rhombohedral CaHfN₂ (space group R3̄m) by DFT-PBEsol => isotropic shear modulus μ (Hill approximation) 140.6 GPa, polycrystalline Young's modulus (Hill) 335.7 GPa, c11 396.8 GPa, c12 88.01 GPa, c13 78.39 GPa, c33 365.5 GPa